Calculated properties

- rhombohedral BaTiO₃(11-20) with a hexagonal Nb₂GaC(0001) overlayer: r2SCAN+rVV10 (remark: this method failed a lab check: work of separation) work of separation 2.16 J/m^2